a mean-field microkinetic model on optB88-vdW//rev-vdW-DF2 (worse than guessing on published processes) predicts that NbSi2-on-NbSi2(10-12) thermal ALD (Si termination, Nb(N(CH3)2)5 first, SiH4 second) (doses: 10 Pa for 2 s then 100 Pa for 10 s, with 5 s purges) (remark: this model missed its lab check; growth from the precursor alone may be false; the model has no sink for the precursor's carbon, so any that stays limits growth; saturation is unsure, as dense layers rebuild the surface; no growth of NbSi2, with solid SiC favoured; that may be false, as this functional puts deposition too far uphill) has a net Si growth per cycle (200 °C) of 0.0055 atoms/nm².
a mean-field microkinetic model on rev-vdW-DF2 (worse than guessing on published processes) gives thermal ALD of TiSi2 on Si/Ti-terminated C54-TiSi2(131) (axes a < b < c) from Ti(C6H6)2, then SiCl4, then H2 (doses: 10 Pa for 2 s then 100 Pa for 10 s then 100 Pa for 10 s, with 5 s purges) (remark: this model missed its lab check; the model has no sink for the precursor's carbon, so any that stays limits growth; no growth of TiSi2, with solid TiC favoured; that may be false, as this functional puts deposition too far uphill) a net Si growth per cycle (100 °C) of 0.00 atoms/nm² and a net Ti growth per cycle (100 °C) of 0.00 atoms/nm².
a mean-field microkinetic model on RPBE//rev-vdW-DF2 (worse than guessing on published processes) predicts that Ti(CH3CH(CH3)O)4/SiHCl3/H2 thermal ALD of Ti5Si3 on Si/Ti-terminated Ti5Si3(0001) (doses: 10 Pa for 2 s then 100 Pa for 10 s then 100 Pa for 10 s, with 5 s purges) (remark: this model missed its lab check; the model has no sink for the precursor's carbon, so any that stays limits growth; some by-products' volatility is assumed; etching; that may be false, as this functional puts deposition too far uphill) has a net Si growth per cycle (200 °C) of -0.22 atoms/nm² and a net Ti growth per cycle (200 °C) of -0.36 atoms/nm².